At the TM level, Ni2TiLaGe2 (P-3m1) (under biaxial strain of +1% in the (0001) plane) shows a N(E) within ~0.2 eV of EF of 0.669 states/eV per atom.
According to DFT-LDA, Zr4N3 (R3m) (under biaxial strain of +1.6% in the (0001) plane) (remark: doubtful: the average over energy may be far from the value at the Fermi level itself, and can even change the other way) has a N(E) within ~0.2 eV of EF of 0.669 states/eV per atom.
According to hybrid DFT (HSE06), ZnAg4Sr (P-6m2) (remark: doubtful) has a N(E) within ~0.2 eV of EF of 0.384 states/eV per atom.
According to DFT (r2SCAN), SnInCo2Ir2Hf2 (P-4m2) has a N(E) within ~0.2 eV of EF of 0.249 states/eV per atom, a spin polarization near the Fermi level of 96.02 % and a highest spin magnetic moment among all atomic sites of 1.534 Bohr magnetons.
At the LAK level, GaNiTi4N2 (P-6m2) (-0.5% uniaxial strain parallel to [1-100]) shows a N(E) within ~0.2 eV of EF of 0.627 states/eV per atom.
According to DFT (r2SCAN), Ge2SnSiP4 (I-4) has a N(E) within ~0.2 eV of EF of 0.338 states/eV per atom.
At the r2SCAN+rVV10 level, hcp Fe shows a N(E) within ~0.2 eV of EF of 1.151 states/eV per atom and a ⟨vF⟩ of 3.740 10⁵ m/s.
According to hybrid DFT (HSE06), Ni8Co (I4/mmm) has a N(E) within ~0.2 eV of EF of 0.267 states/eV per atom, a spin polarization near the Fermi level of -27.51 % and a highest spin magnetic moment among all atomic sites of 2.167 Bohr magnetons.
At the DFT (PBEsol) level, Pd3NiGe4 (Pm) shows a N(E) within ~0.2 eV of EF of 0.313 states/eV per atom.
At the SOGGA level, Cd4CuO5 (R3m) (at 8 GPa) shows a N(E) within ~0.2 eV of EF of 0.335 states/eV per atom, a spin polarization near the Fermi level of -52.75 % and a highest spin magnetic moment among all atomic sites of 0.409 Bohr magnetons.
At the r2SCAN+rVV10 level, PtSe2 (P63/mmc) shows a N(E) within ~0.2 eV of EF of 0.541 states/eV per atom and an energy per atom referenced to the P21/c structure of 334.1 meV per atom.
According to LAK, NbSi3C4 (R3m) has a N(E) within ~0.2 eV of EF of 0.325 states/eV per atom.
At the DFT (r2SCAN) level, PdIrLaSb2 (P4/nmm) (lattice parameters set to LaCoPdSb2 values) shows a N(E) within ~0.2 eV of EF of 0.366 states/eV per atom.
At the DFT (r2SCAN) level, Nb3GaN (Cmcm) (+1.6% biaxial strain in the (001) plane) shows a N(E) within ~0.2 eV of EF of 0.469 states/eV per atom, an energy relative to the unstrained structure of 8.399 meV per atom and a mean biaxial stress (tension positive) of 5.640 GPa.
According to PBEsol+U, AlNiLa2O6 (R-3) has a N(E) within ~0.2 eV of EF of 0.327 states/eV per atom, a spin polarization near the Fermi level of 99.90 % and a highest spin magnetic moment among all atomic sites of 1.434 Bohr magnetons.
According to DFT (r2SCAN), IrPd3 (Pm-3m) (on the lattice of IrRh3) (remark: doubtful) has a N(E) within ~0.2 eV of EF of 1.165 states/eV per atom and a ⟨vF⟩ of 3.693 10⁵ m/s.
According to DFT (PBEsol), MgPt3 (I4/mmm) has a N(E) within ~0.2 eV of EF of 1.100 states/eV per atom, a ⟨vF⟩ of 2.500 10⁵ m/s, a G_VRH of 76.42 GPa, an aggregate Young's modulus Y (VRH) of 204.2 GPa, an elastic modulus C11 of 283.4 GPa and an elastic modulus C12 of 168.9 GPa.
According to r2SCAN+rVV10, Ta2AlC MAX phase (P63/mmc) has a N(E) within ~0.2 eV of EF of 0.306 states/eV per atom.
According to DFT (PBEsol), Ni6BBi2 (Fm-3m) has a N(E) within ~0.2 eV of EF of 0.869 states/eV per atom, a G_VRH of 26.92 GPa, an aggregate Young's modulus Y (VRH) of 76.41 GPa, an elastic modulus C11 of 211.4 GPa, an elastic modulus C12 of 130.1 GPa and an elastic modulus C44 of 20.31 GPa.
According to DFT (PBEsol), hexagonal ε-NbN (pressure: 1.5 GPa, input structure: P63/mmc) has a N(E) within ~0.2 eV of EF of 0.562 states/eV per atom.
At the DFT (r2SCAN) level, CoRh2Pd2 (I4/mmm) (on the lattice of CoPt2Pd2) shows a N(E) within ~0.2 eV of EF of 0.997 states/eV per atom, a spin polarization near the Fermi level of -49.48 % and a highest spin magnetic moment among all atomic sites of 2.234 Bohr magnetons.
At the LDA (VWN) level, Pb3HgSe4 (P4/mmm) shows a N(E) within ~0.2 eV of EF of 0.182 states/eV per atom.
At the PBEsol+SOC level, Fe2Pd3Ni3 (Pmmm) shows a N(E) within ~0.2 eV of EF of 0.808 states/eV per atom, a highest spin magnetic moment among all atomic sites of 3.066 Bohr magnetons and a maximum absolute site-resolved orbital moment m_orb of 0.064 Bohr magnetons.
According to AM05, MoTaC2 (P-6m2) (strained +6.75% in shear between [0001] and [11-20]) has a N(E) within ~0.2 eV of EF of 0.495 states/eV per atom, a ⟨vF⟩ of 3.825 10⁵ m/s, an energy relative to the unstrained structure of 26.45 meV per atom and a shear stress of 11.28 GPa.
At the OFR2 level, GaRhZr (P63/mmc) shows a N(E) within ~0.2 eV of EF of 0.577 states/eV per atom and an energy per atom referenced to the P-62m structure of 68.02 meV per atom.
At the SG4 level, GaAgLa2 (Fm-3m) (lattice parameters set to La2AgSi values) shows a N(E) within ~0.2 eV of EF of 1.086 states/eV per atom, a ⟨vF⟩ of 3.002 10⁵ m/s, a G_VRH of 15.21 GPa, an aggregate Young's modulus Y (VRH) of 42.28 GPa, an elastic modulus C11 of 70.59 GPa and an elastic modulus C12 of 60.83 GPa.
At the hybrid DFT (HSE06) level, LaYSbAs (R3m) shows a N(E) within ~0.2 eV of EF of 0.084 states/eV per atom, a G_VRH of 41.42 GPa, an aggregate Young's modulus Y (VRH) of 102.9 GPa, an elastic modulus C11 of 116.6 GPa, an elastic modulus C12 of 34.27 GPa and an elastic modulus C13 of 47.04 GPa.
According to DFT (PBEsol), Fe3GeO4 (I-42m) (lattice parameters set to Cu3GeO4 values) has a N(E) within ~0.2 eV of EF of 0.815 states/eV per atom, a spin polarization near the Fermi level of -92.42 % and a highest spin magnetic moment among all atomic sites of 3.164 Bohr magnetons.
At the DFT (PBEsol) level, Nb5Se3S (Cm) shows a N(E) within ~0.2 eV of EF of 0.534 states/eV per atom.
According to DFT (r2SCAN), RePd5Ge (P4/mmm) (on the lattice of RePd5Si) has a N(E) within ~0.2 eV of EF of 0.602 states/eV per atom, a spin polarization near the Fermi level of 61.76 % and a highest spin magnetic moment among all atomic sites of 2.313 Bohr magnetons.
According to DFT (r2SCAN), InCo2Fe2 (R-3m) has a N(E) within ~0.2 eV of EF of 0.546 states/eV per atom, a spin polarization near the Fermi level of -47.35 %, a G_VRH of 72.69 GPa, an aggregate Young's modulus Y (VRH) of 188.1 GPa, an elastic modulus C11 of 280.6 GPa and an elastic modulus C12 of 98.32 GPa.
At the LDA (VWN) level, Ga5CoZr (P4/mmm) (lattice parameters set to LuCoGa5 values) shows a N(E) within ~0.2 eV of EF of 0.401 states/eV per atom.